Calculated properties

Mn1 Se1 Te1 (P3m1, no. 156) by r2SCAN+rVV10 (remark: metallic, and in good metals electrons carry most of the heat) → Pugh ratio (K/G) 2.38, v_l 3.12 km s⁻¹, sound velocity v_T (shear mode) 1.62 km s⁻¹, mean sound velocity v_m 1.81 km s⁻¹, Θ_D 188 K, minimum lattice thermal conductivity 0.43 W/(m·K)
Ca1 Ga2 La1 Zn2 (P-3m1, no. 164) by r²SCAN (remark: metallic, and in good metals electrons carry most of the heat) → Pugh ratio (K/G) 1.25, v_l 4.54 km s⁻¹, sound velocity v_T (shear mode) 2.83 km s⁻¹, mean sound velocity v_m 3.11 km s⁻¹, Θ_D 330 K, minimum lattice thermal conductivity 0.72 W/(m·K)
Rh4 Sb3 Sr2 Y1 (P-4m2, no. 115) by r²SCAN (remark: metallic, and in good metals electrons carry most of the heat) → Pugh ratio (K/G) 3.09, v_l 4.27 km s⁻¹, sound velocity v_T (shear mode) 2.03 km s⁻¹, mean sound velocity v_m 2.28 km s⁻¹, Θ_D 241 K, minimum lattice thermal conductivity 0.58 W/(m·K)
Au1 Ba2 N1 (R-3m, no. 166) by r2SCAN+rVV10 → Pugh ratio (K/G) 2.30, v_l 3.05 km s⁻¹, sound velocity v_T (shear mode) 1.60 km s⁻¹, mean sound velocity v_m 1.79 km s⁻¹, Θ_D 176 K, minimum lattice thermal conductivity 0.38 W/(m·K)
tetragonal palladium oxide (P4_2/mmc, no. 131) by r²SCAN → Pugh ratio (K/G) 4.95, v_l 5.31 km s⁻¹, sound velocity v_T (shear mode) 2.12 km s⁻¹, mean sound velocity v_m 2.40 km s⁻¹, Θ_D 308 K, minimum lattice thermal conductivity 0.99 W/(m·K)
CaLaMnMoO6 (Pc) by r2SCAN+U → Pugh ratio (K/G) 2.36, v_l 6.40 km s⁻¹, sound velocity v_T (shear mode) 3.33 km s⁻¹, mean sound velocity v_m 3.73 km s⁻¹, Θ_D 477 K, minimum lattice thermal conductivity 1.3 W/(m·K)
Al1 Pd1 Sm1 (Pnma, no. 62) by r²SCAN (remark: metallic, and in good metals electrons carry most of the heat) → Pugh ratio (K/G) 3.09, v_l 4.27 km s⁻¹, sound velocity v_T (shear mode) 2.03 km s⁻¹, mean sound velocity v_m 2.28 km s⁻¹, Θ_D 248 K, minimum lattice thermal conductivity 0.62 W/(m·K)
Mg4Ag2ZnGa2 (P-1) by r²SCAN (remark: metallic, and in good metals electrons carry most of the heat) → Pugh ratio (K/G) 2.22, v_l 4.31 km s⁻¹, sound velocity v_T (shear mode) 2.29 km s⁻¹, mean sound velocity v_m 2.56 km s⁻¹, Θ_D 288 K, minimum lattice thermal conductivity 0.71 W/(m·K)
C13H14Br2Ti (C2/c, no. 15) by r2SCAN+rVV10 → Pugh ratio (K/G) 2.35, v_l 3.02 km s⁻¹, sound velocity v_T (shear mode) 1.57 km s⁻¹, mean sound velocity v_m 1.76 km s⁻¹, Θ_D 240 K, minimum lattice thermal conductivity 0.72 W/(m·K)
Ag1 Al1 Ga2 Sr1 (I-4m2, no. 119) by r²SCAN (remark: metallic, and in good metals electrons carry most of the heat) → Pugh ratio (K/G) 1.65, v_l 4.50 km s⁻¹, sound velocity v_T (shear mode) 2.61 km s⁻¹, mean sound velocity v_m 2.90 km s⁻¹, Θ_D 312 K, minimum lattice thermal conductivity 0.71 W/(m·K)
Mn1 Pd9 Pt2 (P4/mmm, no. 123) by r²SCAN (remark: metallic, and in good metals electrons carry most of the heat) → Pugh ratio (K/G) 3.00, v_l 4.59 km s⁻¹, sound velocity v_T (shear mode) 2.20 km s⁻¹, mean sound velocity v_m 2.48 km s⁻¹, Θ_D 299 K, minimum lattice thermal conductivity 0.82 W/(m·K)
Sr2Cu(SeO3)3 (P-1) by r²SCAN → Pugh ratio (K/G) 1.90, v_l 4.23 km s⁻¹, sound velocity v_T (shear mode) 2.35 km s⁻¹, mean sound velocity v_m 2.62 km s⁻¹, Θ_D 317 K, minimum lattice thermal conductivity 0.82 W/(m·K)